Calculated properties

Within r2SCAN, the (310) surface of K3SrNb4O12 (Im-3m) is found to have a surface energy σ of 1.24 J/m². the Rb₂PtC₂ (10-10) surface (P-3m1) was studied in r2SCAN, where its surface energy σ equals 0.25 J/m². the antiperovskite Co₃CuN (111) surface was studied in r2SCAN, where its surface energy σ equals 1.99 J/m². Within r2SCAN, the CuIn₃Se₅ (001) surface (C222₁) is found to have a surface energy σ of 0.42 J/m².